r²SCAN+SOC predicts that a neutral silicon vacancy defect (next to 5 Nb, 3 Si and 2 Ta) in Nb4Ta2Si5 (C2/c) (44-site supercell, all Δμ = 0 relative to the elemental phases) (remark: doubtful: it includes the strain energy of another functional's geometry) has a formation energy of 2.26 eV.